Simulation summary

We ran MS-PBEl on ordered In2Te0.5S0.5 (C2/m) (periodic 2/2 multilayer) (remark: doubtful: it includes the strain energy of another functional's geometry) and found that its formation energy is -0.17 eV/atom.